First-principles data

H-terminated Si0.5Ge0.5(100)(2×1) (one H per dimer atom) vs. amorphous SiO2 with 4.1 OH/nm², initial uptake of Si3H8 with no inhibitor, p_precursor = 10 Pa | transition-state theory on rev-vdW-DF2//r2SCAN+rVV10 (no better than guessing on published processes) (remark: this method missed its lab check on sticking probabilities; first steps on ideal surfaces, not a film's selectivity; one patch of a glass that a learned potential made; the slab has a lower form; this approach missed its lab check on selectivity) | log10 of the uptake rate on H-terminated SiGe over that on SiO2 (400 °C) -1.8 | log10 of the uptake rate on H-terminated SiGe over that on SiO2 (500 °C) -1.4 | log10 of the uptake rate on H-terminated SiGe over that on SiO2 (600 °C) -1.1